[r²SCAN+rVV10] RbAg₂NbS₄ [P1]: volume per atom = 27.4 A^3/atom